First-principles data

With PBEsol on rescaled r2SCAN geometries, we obtain for a self-supporting film (orientation (110), thickness 1.09 nm) of Ir (space group Fm-3m, cubic) (8 atomic planes, ordered array of 9.5 Cl adatoms per nm² on the upper surface, at 300 K, current flow in the [001] direction) (remark: not checked against measurements; functionals differ widely on its moments; the adsorbed atoms are so close that they probably repel and overlap; for the clean film: a lower magnetic state may have been missed) a ballistic conductance ratio G/G_clean (same crystallographic direction) of 0.796.

With RPBE on rescaled r2SCAN geometries, we obtain for a self-supporting film (orientation (110), thickness 1.9 nm) of RuAl (space group Pm-3m, cubic) (9 atomic planes, ordered array of 7.9 F adatoms per nm² on the upper surface, at 300 K, current flow in the [1-10] direction) (remark: not checked against measurements; for the clean film: functionals differ widely on its moments) a ballistic conductance ratio G/G_clean (same crystallographic direction) of 0.884.

With RPBE on rescaled r2SCAN geometries, we obtain for a free-standing 0.84 nm thick (001) film of NiSi (space group Pnma) (12 atomic layers, both faces Si-terminated and cut 0.59 Å above the next Ni layer, with 5.9 H atoms/nm² adsorbed in an ordered layer on the top face, 300 K, current along [100]) (remark: not checked against measurements; for the clean film: a slightly lower magnetic state may exist) a ballistic conductance ratio G/G_clean (same crystallographic direction) of 0.706.

With RPBE on rescaled r2SCAN geometries, we obtain for a self-supporting film (orientation (100), thickness 0.63 nm) of Mo (space group Im-3m, cubic) (4 atomic planes, ordered array of 10.1 F adatoms per nm² on the upper surface, at 300 K, current flow in the [011] direction) (remark: not checked against measurements; for the clean film: functionals differ widely on its moments) a ballistic conductance ratio G/G_clean (same crystallographic direction) of 0.633.

Calculations on a self-supporting film (orientation (100), thickness 0.76 nm) of Rh (space group Fm-3m, cubic) (4 atomic planes, ordered array of 6.9 O adatoms per nm² on the upper surface, at 300 K, current flow in the [001] direction) with RPBE on rescaled r2SCAN geometries (remark: not checked against measurements; for the clean film: functionals differ widely on its moments) yield a ballistic conductance ratio G/G_clean (same crystallographic direction) of 0.688.

With PBEsol on rescaled r2SCAN geometries, we obtain for a self-supporting film (orientation (001), thickness 0.78 nm) of MoSi2 (space group I4/mmm, tetragonal) (6 atomic layers thick, terminated on each side by Si 1.29 Å above the next Mo plane before relaxation, ordered top-side H adsorption at 9.7×10¹⁴ atoms/cm², [010] transport at 300 K) (remark: not checked against measurements; for the clean film: very sensitive to the Fermi level) a ballistic conductance ratio G/G_clean (same crystallographic direction) of 1.79.

Calculations on a self-supporting film (orientation (111), thickness 0.62 nm) of NiSi2 (space group Fm-3m, cubic) (6 atomic layers thick, terminated on each side by Si 0.78 Å above the next Ni plane before relaxation, ordered top-side Cl adsorption at 8×10¹⁴ atoms/cm², [1-21] transport at 300 K) with PBEsol on rescaled r2SCAN geometries (remark: not checked against measurements; for the clean film: a slightly lower magnetic state may exist) yield a ballistic conductance ratio G/G_clean (same crystallographic direction) of 1.05.

With r²SCAN, we obtain for a self-supporting film (orientation (001), thickness 1.18 nm) of NbAs (space group I41md, tetragonal) (non-symmetric slab, 8 layers of atoms, niobium-terminated upper face decorated with ordered oxygen adatoms (8.3 nm⁻²), at 300 K, current parallel to the less resistive <100> axis in the film plane) (remark: not checked against measurements; for the clean film: magnetic here, unlike the bulk, perhaps spuriously) a ballistic conductance ratio G/G_clean (same crystallographic direction) of 1.22.